## polar o-HfO₂ co-doped on the cation sublattice with La (12.5%) and W (6.25%), zero external stress, random alloy modelled by one Hf₂₆La₄W₂O₆₄ SQS
DFT-r2SCAN results
mean static dielectric constant at fixed strain: 27.0
static dielectric constant along the long a axis at fixed strain: 21.1
low-frequency dielectric constant along [010], clamped cell: 32.2
static dielectric constant along the polar c axis at fixed strain: 27.6

## monoclinic (P21/c) ZrO2 with Sc on 3.12% of the cation sites and Nb on 3.12% of the cation sites, stress-free, one quasi-random Zr30ScNbO64 cell
DFT-HSE06 results
mean static dielectric constant at fixed strain: 19.6
smallest principal component of the clamped static dielectric tensor: 16.4
intermediate principal value of the clamped static dielectric tensor: 20.3
largest principal low-frequency dielectric constant, clamped (fixed strain): 22.1

## rutile TiO₂ supercell (8 formula units) containing 2 interstitial H plus 1 Ca substituting for Ti, stress-free monoclinic cell (Cm), most stable ordering examined, axes of the rutile prototype with a ≤ b, constant-strain values for one domain at 0 K
r2SCAN+rVV10 with PBEsol's Born charges and ε∞ results
remark: this method missed its lab check; undoped rutile TiO2 comes out much too soft
Tr(ε_static)/3: 58.6
static dielectric tensor component εaa: 57.4
static relative permittivity along the b axis: 71.5
static relative permittivity along the c axis: 47.0

## tetragonal (P42/nmc) Hf0.5Zr0.5O2 with Al on 6.25% of the cation sites and compensating vacancies on 1.56% of the O sites, clamped to the polar phase's (001) plane at 0% biaxial strain, in its own lowest orientation, one quasi-random Hf15Zr15Al2O63 cell
r2SCAN+rVV10 results
remark: this method missed its lab check; the tetragonal cell is distorted, and is tetragonal only on average; functionals disagree widely; the atoms moved further after the cell was relaxed, which leaves some stress
mean static dielectric constant at fixed strain: 41.8
out-of-plane static permittivity at fixed strain, fourfold axis in plane: 49.9
smallest principal component of the clamped static dielectric tensor: 18.4
intermediate principal value of the clamped static dielectric tensor: 44.5
largest principal low-frequency dielectric constant, clamped (fixed strain): 62.5

## t-phase Hf₀.₅Zr₀.₅O₂ (space group P42/nmc) with 6.25 cation% Al and 3.12 cation% W, zero external stress, random alloy modelled by one Zr₁₅Hf₁₄Al₂WO₆₄ SQS
DFT-PBEsol results
remark: the same calculation in r2SCAN+rVV10 missed its lab check; the tetragonal cell is distorted, and is tetragonal only on average; the cell is held, and may deform if free
mean static dielectric constant at fixed strain: 55.5
smallest principal component of the clamped static dielectric tensor: 20.1
intermediate principal value of the clamped static dielectric tensor: 55.1
largest principal low-frequency dielectric constant, clamped (fixed strain): 91.3

## polar orthorhombic (Pca21) Hf0.5Zr0.5O2 with Lu on 6.25% of the cation sites and compensating vacancies on 1.56% of the O sites, (001) film at +2% biaxial strain, one quasi-random Hf15Zr15Lu2O63 cell
DFT (LDA) results
remark: not checked against measurements
mean static dielectric constant at fixed strain: 24.4
static dielectric constant perpendicular to the film plane at constant strain: 24.7
average high-frequency dielectric constant ε∞: 5.25
static dielectric constant along the long a axis at fixed strain: 21.3
low-frequency dielectric constant along [010], clamped cell: 27.2
static dielectric constant along the polar c axis at fixed strain: 24.7

## rock-salt MgO with 2 Be for Mg in 16 formula units, one quasi-random cell, (001) film at +1% biaxial strain, space group P1, pseudocubic axes a ≤ b, single domain at 0 K and fixed strain
DFT-PBEsol results
remark: the same calculation in r2SCAN+rVV10 missed its lab check; r2SCAN+rVV10 misses the rise in permittivity seen in real (Be,Mg)O films
Tr(ε_static)/3: 10.6
out-of-plane ε(0): 9.39
static dielectric tensor component εaa: 10.9
static relative permittivity along the b axis: 11.6
static relative permittivity along the c axis: 9.39

## anatase phase of TiO₂, monodomain C2/c phase under -1% (112) epitaxial strain, ideal anatase axes chosen so that a ≤ b, 0 K, lattice vectors fixed
DFT (LDA) results
remark: the same calculation in r2SCAN+rVV10 missed its lab check
Tr(ε_static)/3: 43.4
out-of-plane ε(0): 49.3
static dielectric tensor component εaa: 51.6
static relative permittivity along the b axis: 51.6
static relative permittivity along the c axis: 26.9

## CaTiO₃ with the perovskite structure, (001) film at -3% biaxial strain, space group Pm, pseudocubic axes a ≤ b, single domain at 0 K and fixed strain
DFT-PBEsol results
remark: the same calculation in r2SCAN+rVV10 missed its lab check; the cell is polar, so this may be a frozen ferroelectric's response; r2SCAN+rVV10 overestimates undoped CaTiO3's permittivity
Tr(ε_static)/3: 50.3
out-of-plane ε(0): 37.8
static dielectric tensor component εaa: 55.9
static relative permittivity along the b axis: 57.3
static relative permittivity along the c axis: 37.8

## tetragonal ZrO₂ in P42/nmc with non-compensating O vacancies at 6.25% of the O sites, fully relaxed Zr₃₂O₆₀ supercell
DFT-HSE06 results
remark: the same calculation in r2SCAN+rVV10 missed its lab check
mean static dielectric constant at fixed strain: 45.0
smallest principal component of the clamped static dielectric tensor: 19.0
intermediate principal value of the clamped static dielectric tensor: 57.9
largest principal low-frequency dielectric constant, clamped (fixed strain): 57.9

## polar orthorhombic (Pca21) HfO2 with Ca on 3.12% of the cation sites and compensating vacancies on 1.56% of the O sites, (001) film at -3% biaxial strain, one quasi-random Hf31CaO63 cell
r2SCAN+rVV10 results
remark: not checked against measurements
mean static dielectric constant at fixed strain: 19.1
static dielectric constant perpendicular to the film plane at constant strain: 21.1
average high-frequency dielectric constant ε∞: 4.70
static dielectric constant along the long a axis at fixed strain: 16.9
low-frequency dielectric constant along [010], clamped cell: 19.5
static dielectric constant along the polar c axis at fixed strain: 21.1

## t-phase Hf₀.₅Zr₀.₅O₂ (space group P42/nmc) with 6.25 cation% Y and 6.25 cation% Ta, zero external stress, random alloy modelled by one Hf₁₄Zr₁₄Y₂Ta₂O₆₄ SQS
DFT (LDA) results
remark: the same calculation in r2SCAN+rVV10 missed its lab check; linear only in small fields
mean static dielectric constant at fixed strain: 49.1
smallest principal component of the clamped static dielectric tensor: 23.5
intermediate principal value of the clamped static dielectric tensor: 56.7
largest principal low-frequency dielectric constant, clamped (fixed strain): 67.1

## Ruddlesden-Popper Sr2TiO4, (001) film at 0% biaxial strain, space group I4/mmm, the ideal Ruddlesden-Popper cell's axes a ≤ b, single domain at 0 K and fixed strain
r2SCAN+rVV10 with PBEsol's Born charges and ε∞ results
remark: this method missed its lab check
Tr(ε_static)/3: 53.1
out-of-plane ε(0): 18.9
static dielectric tensor component εaa: 70.2
static relative permittivity along the b axis: 70.2
static relative permittivity along the c axis: 18.9

## tetragonal (P42/nmc) HfO2 with Ti on 12.5% of the cation sites, clamped to the polar phase's (111) plane at 0% biaxial strain, in its own lowest orientation, one quasi-random Hf28Ti4O64 cell
DFT-PBEsol results
remark: the same calculation in r2SCAN+rVV10 missed its lab check; the tetragonal cell is distorted, and is tetragonal only on average
mean static dielectric constant at fixed strain: 32.5
static relative permittivity perpendicular to the film plane, strain held fixed, 4-fold axis inclined about 55° to the normal: 32.4
smallest principal component of the clamped static dielectric tensor: 20.0
intermediate principal value of the clamped static dielectric tensor: 37.8
largest principal low-frequency dielectric constant, clamped (fixed strain): 39.8

## polar orthorhombic (Pca21) ZrO2 with Al on 6.25% of the cation sites, compensating vacancies on 1.56% of the O sites and uncompensated vacancies on 3.12% of the O sites, stress-free, one quasi-random Zr30Al2O61 cell
DFT-PBEsol results
remark: not checked against measurements
mean static dielectric constant at fixed strain: 27.2
average high-frequency dielectric constant ε∞: 6.06
static dielectric constant along the long a axis at fixed strain: 22.6
low-frequency dielectric constant along [010], clamped cell: 28.8
static dielectric constant along the polar c axis at fixed strain: 30.2

## perovskite SrTiO3, (111) film at -1% biaxial strain, space group P-1, pseudocubic axes a ≤ b ≤ c, single domain at 0 K and fixed strain
DFT (LDA) results
remark: the same calculation in r2SCAN+rVV10 missed its lab check; functionals disagree over twofold along one direction; functionals disagree on whether it's polar; the soft mode is very sensitive to the pseudopotentials; omits the quantum motion that keeps real SrTiO3 non-polar
Tr(ε_static)/3: 302
out-of-plane ε(0): 323
static dielectric tensor component εaa: 323
static relative permittivity along the b axis: 321
static relative permittivity along the c axis: 263

## tetragonal (P42/nmc) ZrO₂:Ga with Ga at a cation-site fraction of 6.25% and compensating V_O at an O-site fraction of 1.56%, polar-phase (001) in-plane lattice, ε∥ = -3%, this phase in its lowest-energy epitaxial orientation, single quasirandom Zr₃₀Ga₂O₆₃ supercell
DFT-r2SCAN results
remark: the same calculation in r2SCAN+rVV10 missed its lab check
mean static dielectric constant at fixed strain: 39.6
out-of-plane static dielectric constant at fixed strain, with the fourfold axis along the film normal: 18.3
smallest principal component of the clamped static dielectric tensor: 18.2
intermediate principal value of the clamped static dielectric tensor: 43.3
largest principal low-frequency dielectric constant, clamped (fixed strain): 57.3

## Hf₀.₅Zr₀.₅O₂, tetragonal, S.G. P42/nmc, polar-phase (001) in-plane lattice, ε∥ = -3%, this phase in its lowest-energy epitaxial orientation, single quasirandom Hf₁₆Zr₁₆O₆₄ supercell
DFT-r2SCAN results
remark: the same calculation in r2SCAN+rVV10 missed its lab check
mean static dielectric constant at fixed strain: 52.3
out-of-plane static dielectric constant at fixed strain, with the fourfold axis along the film normal: 17.1
smallest principal component of the clamped static dielectric tensor: 17.1
intermediate principal value of the clamped static dielectric tensor: 60.5
largest principal low-frequency dielectric constant, clamped (fixed strain): 79.4

## HfO₂ in the polar orthorhombic Pca2_1 phase, (101) film, εxx = εyy = +1%
r2SCAN+rVV10 results
remark: not checked against measurements
mean static dielectric constant at fixed strain: 21.8
static dielectric constant perpendicular to the film plane at constant strain: 20.1
average high-frequency dielectric constant ε∞: 4.73
static dielectric constant along the long a axis at fixed strain: 19.1
low-frequency dielectric constant along [010], clamped cell: 24.3
static dielectric constant along the polar c axis at fixed strain: 21.9

## monoclinic (P21/c) Hf0.5Zr0.5O2 with Ba on 9.38% of the cation sites and compensating vacancies on 4.69% of the O sites, stress-free, one quasi-random Zr15Hf14Ba3O61 cell
r2SCAN+rVV10 results
mean static dielectric constant at fixed strain: 19.8
smallest principal component of the clamped static dielectric tensor: 16.6
intermediate principal value of the clamped static dielectric tensor: 21.0
largest principal low-frequency dielectric constant, clamped (fixed strain): 21.9

## tetragonal (P42/nmc) ZrO2 with Sr on 6.25% of the cation sites and compensating vacancies on 3.12% of the O sites, clamped to the polar phase's (001) plane at -2% biaxial strain, in its own lowest orientation, one quasi-random Zr30Sr2O62 cell
DFT (LDA) results
remark: the same calculation in r2SCAN+rVV10 missed its lab check
mean static dielectric constant at fixed strain: 33.4
out-of-plane static permittivity at fixed strain, fourfold axis in plane: 40.0
smallest principal component of the clamped static dielectric tensor: 23.8
intermediate principal value of the clamped static dielectric tensor: 33.4
largest principal low-frequency dielectric constant, clamped (fixed strain): 43.0

## N-doped m-ZrO₂ (P21/c), 3.12% of anion sites substituted, with 1.56% compensating O vacancies, lattice-matched to the (001) plane of the polar phase at 0% biaxial strain, in its own lowest-energy orientation, Zr₃₂O₆₁N₂ supercell
r2SCAN+rVV10 results
remark: not checked against measurements
mean static dielectric constant at fixed strain: 19.7
static ε^S33 in the film frame, long axis along the normal and twofold axis in the plane: 16.8
average high-frequency dielectric constant ε∞: 4.99
smallest principal component of the clamped static dielectric tensor: 16.5
intermediate principal value of the clamped static dielectric tensor: 21.2
largest principal low-frequency dielectric constant, clamped (fixed strain): 21.4

## lanthanum and tantalum co-doped ZrO₂, monoclinic P21/c polymorph, 6.25% and 6.25% of cation sites respectively, zero external stress, random alloy modelled by one Zr₂₈La₂Ta₂O₆₄ SQS
DFT-r2SCAN results
mean static dielectric constant at fixed strain: 21.9
smallest principal component of the clamped static dielectric tensor: 17.6
intermediate principal value of the clamped static dielectric tensor: 22.9
largest principal low-frequency dielectric constant, clamped (fixed strain): 25.1

## tetragonal (P42/nmc) Hf0.5Zr0.5O2 with Ce on 37.5% of the cation sites, stress-free, one quasi-random Ce12Hf10Zr10O64 cell
DFT-r2SCAN results
remark: the same calculation in r2SCAN+rVV10 missed its lab check; the tetragonal cell is distorted, and is tetragonal only on average
mean static dielectric constant at fixed strain: 35.3
smallest principal component of the clamped static dielectric tensor: 26.9
intermediate principal value of the clamped static dielectric tensor: 38.1
largest principal low-frequency dielectric constant, clamped (fixed strain): 40.9

## monoclinic (P21/c) HfO₂ with Al on 6.25% and Ti on 3.12% of cation sites and compensating vacancies on 1.56% of O sites, zero external stress, random alloy modelled by one Hf₂₉Al₂TiO₆₃ SQS
DFT-HSE06 results
mean static dielectric constant at fixed strain: 17.7
smallest principal component of the clamped static dielectric tensor: 14.9
intermediate principal value of the clamped static dielectric tensor: 18.1
largest principal low-frequency dielectric constant, clamped (fixed strain): 20.1

## perovskite BaTiO₃ supercell of 8 formula units with 1 Ti replaced by Y and another 1 by Ta, stress-free monoclinic cell (Cm), most stable ordering examined, a ≤ b ≤ c in pseudocubic notation, constant-strain values for one domain at 0 K
DFT-PBEsol results
remark: the same calculation in r2SCAN+rVV10 missed its lab check; the cell is polar, so this may be a frozen ferroelectric's response
Tr(ε_static)/3: 55.4
static dielectric tensor component εaa: 69.9
static relative permittivity along the b axis: 69.9
static relative permittivity along the c axis: 26.5

## Pca2₁ HfO₂ with 12.5% Nb on cation sites and 6.25% N on anion sites, zero external stress, random alloy modelled by one Hf₂₈Nb₄O₆₀N₄ SQS
DFT-r2SCAN results
mean static dielectric constant at fixed strain: 24.3
static dielectric constant along the long a axis at fixed strain: 21.3
low-frequency dielectric constant along [010], clamped cell: 26.3
static dielectric constant along the polar c axis at fixed strain: 25.2

## P42/nmc-phase ZrO₂ whose cation sites are 12.5% Ta and whose anion sites are 6.25% N, zero external stress, random alloy modelled by one Zr₂₈Ta₄O₆₀N₄ SQS
DFT-r2SCAN results
remark: the same calculation in r2SCAN+rVV10 missed its lab check
mean static dielectric constant at fixed strain: 50.9
smallest principal component of the clamped static dielectric tensor: 19.2
intermediate principal value of the clamped static dielectric tensor: 63.1
largest principal low-frequency dielectric constant, clamped (fixed strain): 70.4

## Sr-substituted polar orthorhombic HfO₂ with Sr on 3.12% of cation sites and 1.56% of the O sites vacant to compensate it, zero external stress, random alloy modelled by one Hf₃₁SrO₆₃ SQS
DFT-PBEsol results
mean static dielectric constant at fixed strain: 22.4
static dielectric constant along the long a axis at fixed strain: 20.2
low-frequency dielectric constant along [010], clamped cell: 24.1
static dielectric constant along the polar c axis at fixed strain: 23.0

## charge-compensated P-doped monoclinic Hf₀.₅Zr₀.₅O₂ (P21/c) with P on 12.5% of the metal sites and metal vacancies on 3.12% of the metal sites, zero external stress, random alloy modelled by one Zr₁₄Hf₁₃P₄O₆₄ SQS
DFT (LDA) results
mean static dielectric constant at fixed strain: 19.2
smallest principal component of the clamped static dielectric tensor: 16.4
intermediate principal value of the clamped static dielectric tensor: 19.2
largest principal low-frequency dielectric constant, clamped (fixed strain): 22.1

## Pca21-phase ZrO₂ doped with 6.25% Gd and 3.12% Ce (cation-site basis) and containing 1.56% compensating O vacancies (O-site basis), zero external stress, random alloy modelled by one Zr₂₉Gd₂CeO₆₃ SQS
r2SCAN+rVV10 results
mean static dielectric constant at fixed strain: 26.3
static dielectric constant along the long a axis at fixed strain: 22.0
low-frequency dielectric constant along [010], clamped cell: 27.3
static dielectric constant along the polar c axis at fixed strain: 29.7

## monoclinic (P21/c) HfO2 with Ni on 9.38% of the cation sites and compensating vacancies on 4.69% of the O sites, stress-free, one quasi-random Hf29Ni3O61 cell
DFT-PBEsol results
remark: the gap is narrow, which makes responses unsure; an electronic state is unsure
mean static dielectric constant at fixed strain: 17.5
smallest principal component of the clamped static dielectric tensor: 15.3
intermediate principal value of the clamped static dielectric tensor: 18.3
largest principal low-frequency dielectric constant, clamped (fixed strain): 18.8